Simulation summary

Ba3Mg2Cu2Bi4 in P-3m1, -2% biaxial strain in the (0001) plane by r2SCAN → out-of-plane strain ε⊥ for the (0001) orientation 1.303 %
Cd4Pd2GaAl in P-6m2, +1.2% biaxial strain in the (0001) plane by r2SCAN → out-of-plane strain ε⊥ for the (0001) orientation -0.921 %
Ge₄Si₅C₃ in P3m1, No. 156, (0001)-plane biaxial strain: +0.8% by r2SCAN → out-of-plane strain ε⊥ for the (0001) orientation -0.293 %
WMo3Se8 in P-6m2, -1% biaxial strain in the (0001) plane by HSE06+D3 → out-of-plane strain ε⊥ for the (0001) orientation 0.328 %